Q: What does HSE06 give for a Pd-for-Ir substitution (13-fold site) in tetragonal Ir3Si (I4/mcm) (site fraction 1/24) (remark: doubtful: it includes the strain energy of another functional's geometry)?
A: The substitution energy is 0.47 eV.

Task: estimate the LDA result for a Sb-for-Ge substitution (10-fold site) in monoclinic Ti3HfGe2Si6 (C2) (site fraction 1/6) (remark: doubtful: it includes the strain energy of another functional's geometry).
Answer: substitution energy 0.85 eV

Q: What does PBEsol give for a Cr-for-Ir substitution in D019 Ir3Mo (site fraction 1/18)?
A: The substitution energy is 0.06 eV.

Q: What does HSE06 give for Pd substituting for Rh in Sr2Rh2Ga3 (C2/m) (1 in 8) (remark: doubtful: it includes the strain energy of another functional's geometry)?
A: The substitution energy is -0.18 eV.

Q: What does r2SCAN give for Sc substituting for Zn in LiNbO3-type ZnSnO3 (R3c) (1 in 8)?
A: The substitution energy is -3.96 eV.

Q: What does HSE06 give for a Cd-for-Ga substitution (next to 3 As and 1 P) in monoclinic Al2Ga3P2As3 (C2) (site fraction 1/9)?
A: The substitution energy is 1.79 eV.

Q: What does MS-B86bl give for an Au-for-Ir substitution (next to 10 Ir and 2 Ti) in cubic Ir7Ti (Fm-3m) (site fraction 1/28) (remark: doubtful: it includes the strain energy of another functional's geometry)?
A: The substitution energy is 1.14 eV.

Q: What does HSE06 give for a P-for-N substitution (site 1 of 4) in monoclinic ordered Sc0.5Al0.5N (C2/m) (site fraction 1/16) (remark: doubtful: it includes the strain energy of another functional's geometry)?
A: The substitution energy is 4.16 eV.

Task: estimate the r²SCAN+SOC result for a Hf-for-Zr substitution (14-fold site) in orthorhombic Zr3GeN (Cmcm) (site fraction 1/18).
Answer: substitution energy 0.13 eV

Task: estimate the PET-OMat-S+D3(BJ) (machine-learned potential) result for a Ge-for-In substitution in tetragonal ordered In0.2Al0.8P (I-4m2) (site fraction 1/5).
Answer: substitution energy 0.38 eV

Q: What does HSE06 give for a Cl-for-O substitution (site 5 of 8) in monoclinic SnHf2GeO8 (Pm) (site fraction 1/16) (remark: doubtful: it includes the strain energy of another functional's geometry)?
A: The substitution energy is 4.93 eV.

Q: What does AM05 give for Ge substituting for In (next to 4 Sb) in In5P2AsSb2 (F222) (1 in 15) (remark: doubtful: it includes the strain energy of another functional's geometry)?
A: The substitution energy is 0.80 eV.

Q: What does r2SCAN give for a Sn-for-Si substitution in wurtzite-derived ZnSiN2 (site fraction 1/8)?
A: The substitution energy is 4.22 eV.

Task: estimate the PBEsol result for Sn substituting for Si (4-fold site) in Ca2CuZn4Si3 (C222) (1 in 9).
Answer: substitution energy -0.08 eV

Task: estimate the vdW-DF3-opt1 result for Tl substituting for Al in BaAl (R-3m) (1 in 14) (remark: doubtful: it includes the strain energy of another functional's geometry).
Answer: substitution energy 0.02 eV

Task: estimate the r2SCAN result for V substituting for Cr in Y2CrFe (R3m) (1 in 7).
Answer: substitution energy -0.25 eV

Q: What does HSE06 give for Ir substituting for Si in C40 CrSi2 (P6222) (1 in 18) (remark: doubtful: it includes the strain energy of another functional's geometry)?
A: The substitution energy is 2.42 eV.

Q: What does PBEsol give for a Co-for-Zn substitution in chalcopyrite ZnSiAs2 (site fraction 1/8)?
A: The substitution energy is 1.30 eV.

Q: What does rVV10 give for a P-for-S substitution (4-fold site) in orthorhombic Bi2OS2 (Cmme) (site fraction 1/12)?
A: The substitution energy is 1.96 eV.

Task: estimate the PBEsol result for a Re-for-Mn substitution (12-fold site) in cubic Mn23C6 (Fm-3m) (site fraction 1/23) (remark: doubtful).
Answer: substitution energy 1.33 eV

Q: What does PBEsol give for an In-for-Ag substitution in tetragonal Ag2Au2Sr (I4/mmm) (site fraction 1/10)?
A: The substitution energy is -0.49 eV.

Q: What does PET-OMat-S (machine-learned potential) give for a Ga-for-Cu substitution (site 2 of 2) in famatinite Cu3SbS4 (site fraction 1/12)?
A: The substitution energy is -0.35 eV.

Q: What does MACE-MPA-0 (machine-learned potential) give for a Cl-for-Se substitution in triclinic La6As3TeSe2 (P-1) (site fraction 1/6)?
A: The substitution energy is 0.47 eV.

Q: What does HSE06 give for a Bi-for-W substitution in scheelite-type WBaO4 (site fraction 1/4)?
A: The substitution energy is 9.80 eV.

Q: What does r2SCAN give for substitutional vanadium in trigonal Ge (P-3m1) (site fraction 1/36) (remark: doubtful)?
A: The substitution energy is 1.69 eV.

Task: estimate the r2SCAN result for O substituting for N (site 2 of 8) in InAl7N8 (Pm) (1 in 16).
Answer: substitution energy -0.05 eV

Task: estimate the BEEF-vdW result for a Mo-for-W substitution (next to 8 V) in trigonal W4V5 (P-3m1) (site fraction 1/16) (remark: doubtful: it includes the strain energy of another functional's geometry).
Answer: substitution energy -0.10 eV

Task: estimate the PBEsol result for a Si-for-Cu substitution in cubic Cu3AsS4 (P-43m) (site fraction 1/12).
Answer: substitution energy -0.47 eV

Q: What does HSE06 give for a Bi-for-Sb substitution in orthorhombic CuMgSb (Cmc21) (site fraction 1/8)?
A: The substitution energy is 0.56 eV.

Q: What does r2SCAN give for a Bi-for-Se substitution (next to 3 Zr) in monoclinic TiZr2Se3Te3 (Cm) (site fraction 1/9) (remark: doubtful: it includes the strain energy of another functional's geometry)?
A: The substitution energy is 2.65 eV.

Task: estimate the vdW-DF result for Cu substituting for In in InSiTe3 (P-31m) (1 in 6) (remark: doubtful: it includes the strain energy of another functional's geometry).
Answer: substitution energy 1.75 eV

Q: What does PBEsol give for an In-for-Sn substitution in monoclinic SnIrSe (P21/c) (site fraction 1/12)?
A: The substitution energy is 0.82 eV.